compound & case & functional & remark & energy relative to the polar Pca21 phase [meV per formula unit] \\
\hline
antipolar Pbca-ZrO2 with 6.25% of the host cations replaced by cadmium and 3.12% of the oxygen sites left vacant to compensate & stress-free, one quasi-random Zr30Cd2O62 cell & LDA & not checked against measurements & -14.7 \\